DFT results

Calculations on the AlMoTi2 (1 1 0) surface in Fm-3m (8.9 Å film) with DFT (PBEsol) yield a work function of 4.46 eV.